compound, symmetry, method, result
BaAuZnSb2, I-4m2, r2SCAN+rVV10, density 7.95 g/cm³; energy above competing phases 123 meV/atom; cohesive energy 3.22 eV/atom; states at Fermi level 0.38 per eV per atom
Fe2OF3, C2/m, r2SCAN+rVV10, density 4.54 g/cm³; energy above competing phases -1 meV/atom; cohesive energy 4.84 eV/atom; states at Fermi level 0.39 per eV per atom
orthorhombic Cl5CoTl3, No. 17, r2SCAN+U, density 5.63 g/cm³; energy above competing phases 39 meV/atom
Mg2CoFe3O6, C2/m, r2SCAN+U, density 5.20 g/cm³; energy above competing phases 48 meV/atom